When CaGaBSnO6 in R3, rhombohedral is calculated with HSE (remark: doubtful: the cell and its end members may not have kept one structure), the mixing energy relative to CaB2SnO6 and CaGa2SnO6 in the R-3 structure is 131.1 meV atom⁻¹.